DFT results

gaseous HfF(OH)2, name: fluorodihydroxohafnium by ωB97M-V//ωB97X-D3(BJ) -> Hf 6s component of the MO hosting the attached electron after geometry relaxation of the anion 51 %, Hf 5d component of the MO hosting the attached electron after geometry relaxation of the anion 35 %, added-electron orbital character not attributable to occupied free-atom shells (geometry-optimized anion) 9 %, RMS orbital radius of the additional electron in the relaxed negative ion 2.2 Å